DFT results

| Formula | Space group | System | Theory | Result |
|---|---|---|---|---|
| calcium beryllium selenide CaBe11Se12 | R-3c | - | HSE | magnetic moment 0.00 μB/atom |
| Fe2NiAl3 intermetallic | Pmmm | (013) surface | r²SCAN | work function 4.57 eV |
| 8H-SiC | P63mc | - | an optimally tuned hybrid (PBE-based) | calculated excess of the least direct gap over the band gap, by the optimally tuned hybrid 1.20 eV; tuned share of exact exchange at short range 26.1 %; spread of the Wannier function that it's tuned on 2.04 Å² |
| Pt8Cu7In3 intermetallic | Cmmm | (331) surface | r²SCAN+rVV10 | surface energy 1.72 J/m2 |